Relaxed structures from a DFT study of MoCl2 adsorbed on Mo(110) precovered with 7.1 Cl per nm²

They can include metastable forms and reference structures, such as a clean host or a free molecule. Learned potentials proposed many of the starting structures, and made any amorphous part.

A slab (Cl10Mo65), relaxed in rev-vdW-DF2 with the first 32 atoms held:
75
Lattice="10.9074 0 0 -3.6358 10.2836 0 0 0 22.5" pbc="T T F"
Mo 0 0 6
Mo 2.727 0 6
Mo 5.454 0 6
Mo 8.181 0 6
Mo -0.909 2.571 6
Mo 1.818 2.571 6
Mo 4.545 2.571 6
Mo 7.272 2.571 6
Mo -1.818 5.142 6
Mo 0.909 5.142 6
Mo 3.636 5.142 6
Mo 6.363 5.142 6
Mo -2.727 7.713 6
Mo 0 7.713 6
Mo 2.727 7.713 6
Mo 5.454 7.713 6
Mo 0.909 1.285 8.226
Mo 3.636 1.285 8.226
Mo 6.363 1.285 8.226
Mo 9.089 1.285 8.226
Mo 0 3.856 8.226
Mo 2.727 3.856 8.226
Mo 5.454 3.856 8.226
Mo 8.181 3.856 8.226
Mo -0.909 6.427 8.226
Mo 1.818 6.427 8.226
Mo 4.545 6.427 8.226
Mo 7.272 6.427 8.226
Mo -1.818 8.998 8.226
Mo 0.909 8.998 8.226
Mo 3.636 8.998 8.226
Mo 6.363 8.998 8.226
Mo 1.824 2.563 10.427
Mo 3.637 5.124 10.423
Mo -0.017 7.729 10.437
Mo -3.619 10.281 10.401
Mo 2.731 0.001 10.532
Mo 5.444 0.011 10.461
Mo 8.18 0.001 10.471
Mo 4.547 2.571 10.495
Mo 7.257 2.589 10.478
Mo 9.988 2.575 10.46
Mo 0.906 5.145 10.452
Mo 6.362 5.143 10.469
Mo 9.083 5.141 10.456
Mo -2.719 7.716 10.501
Mo 2.723 7.721 10.455
Mo 5.455 7.702 10.453
Mo 0.034 3.81 12.526
Mo 1.761 6.481 12.53
Mo 3.612 1.35 12.632
Mo 9.126 1.25 12.556
Mo 2.764 3.905 12.643
Mo 0.807 1.289 12.659
Mo 6.359 1.293 12.677
Mo 8.113 3.888 12.707
Mo -0.916 6.425 12.677
Mo 4.556 6.404 12.682
Mo 7.295 6.385 12.685
Mo -1.817 8.958 12.659
Mo 0.979 8.961 12.701
Mo 3.602 8.985 12.655
Mo 6.34 9.001 12.685
Mo 5.475 3.875 12.757
Cl 2.213 2.316 14.515
Cl 4.857 0.48 14.551
Cl 7.994 2.003 14.559
Cl -0.978 4.657 14.568
Cl 2.688 5.592 14.581
Mo 5.437 7.675 14.553
Cl -0.483 8.025 14.595
Cl -3.118 9.941 14.58
Cl 5.355 3.79 15.099
Cl 7.377 6.519 15.217
Cl 3.558 8.89 15.243
